{"formula": "orthorhombic BaYPd₂Al₄", "sg": "Amm2", "xc": "BEEF-vdW", "volume [Å³ per atom]": 22.0}